First-principles data

| Compound | Space group | Functional | per-atom electron population of the occupied N(2p) states | Occupied N 2p band centre relative to the VBM [eV] |
|---|---|---|---|---|
| C10H9N3O2 | P-1 | r2SCAN+rVV10 | 2.7 | -5.45 |